Computed values

* Al$_3$Sn in I4/mmm: GGA-PBEsol volume 19 Å³ per atom
* Si3Ge in P-4m2: GGA-PBE volume 21 Å³ per atom